DFT results

Calculations on a (100)-oriented surface of LaAsO₄ in I4₁/amd with HSE06, as a correction to r²SCAN yield a HSE06 electron affinity of 2.48 eV and a HSE06 ionization potential of 8.64 eV.
Calculations on Re₂Zn₄Te₅O₂₆ in P3̄ with HSE06 yield a calculated minimum direct band gap of 2.60 eV and a calculated energy gap including spin-orbit interaction of 2.60 eV.